Q: What does PBE give for the (001) surface of TiAu4 in I4/m, #87 (7.9 Å film)?
A: The work function Φ is 4.50 eV.

Task: estimate the PBEsol result for the (010) surface of TaWO4 in Cmmm (10.6 Å film).
Answer: work function Φ 4.64 eV

Q: What does r2SCAN give for the (0001) surface of hexagonal niobium disilicide (10.9 Å film)?
A: The work function Φ is 4.06 eV.
When NbSi2 (P6222) is measured, the work function is 4.18 eV (298 K).

Task: estimate the PBE result for the (0001) surface of C40 tantalum disilicide (6.6 Å film).
Answer: work function Φ 4.23 eV
Experiment gives TaSi2 (P6222) a work function of 4.71 eV (298 K).

Q: What does PBEsol give for As substituting for Te in a sheet of WTe2 (1 in 24) (remark: doubtful)?
A: The work function Φ is 4.82 eV.

Task: estimate the PBEsol result for the (001) surface of AgO4I in I41/a (8.8 Å film) (remark: doubtful).
Answer: work function Φ 7.12 eV

Q: What does PBE give for the (100) surface of TiPtSi2 in Pmn21, #31 (4.0 Å film)?
A: The work function Φ is 4.69 eV.

Task: estimate the r2SCAN+rVV10 result for the (010) surface of ordered W0.5Mo0.5Si2 in Cmmm, #65 (3.9 Å film).
Answer: work function Φ 4.55 eV

Task: estimate the HSE06 result for As substituting for Se in a sheet of WSeS (14.3% As) (remark: doubtful: the k-mesh, or the interpolation on it, may be too coarse).
Answer: work function Φ 5.60 eV

Q: What does RPBE give for the (11-20) surface of HfMoC in P3m1, #156 (7.8 Å film)?
A: The work function Φ is 3.26 eV.

Task: estimate the r2SCAN+rVV10 result for a nanosheet of CdI2-type iron(II) bromide (2 layers).
Answer: work function Φ 5.24 eV

Q: What does r2SCAN+rVV10 give for the (111) surface of diruthenium phosphide in Fm-3m, #225 (15.8 Å film)?
A: The work function Φ is 4.80 eV.

Q: What does PBEsol give for a (111) film of Sc3Al (about 10 Å thick, with Mg for the outermost Sc)?
A: The work function Φ is 3.97 eV.

Task: estimate the revPBE result for the (001) surface of Zr2AlN3 in I4/mmm, #139 (6.7 Å film).
Answer: work function Φ 1.37 eV

Task: estimate the revPBE result for the (100) surface of lithium iron arsenide in P4/nmm, #129 (5.7 Å film) (remark: doubtful).
Answer: work function Φ 3.64 eV

Task: estimate the HSE06 result for the neutral point defect Te_Bi in a sheet of Bi2Sb2SeTe5 (20-atom cell) (remark: doubtful).
Answer: work function Φ 4.71 eV